AlTaC2 [P4/mmm]
functional: hybrid DFT (HSE06)
elastic stiffness c33: 517.9 GPa
elastic stiffness c44: 192.7 GPa
ν (Hill average): 0.218
longitudinal acoustic velocity (polycrystalline average): 7.657 km s⁻¹
polycrystalline shear wave velocity: 4.596 km s⁻¹
Debye characteristic temperature from elastic data: 693.5 K

MgCa3F8 [Immm]
functional: DFT (LDA)
ΔHf: -3.95 eV per atom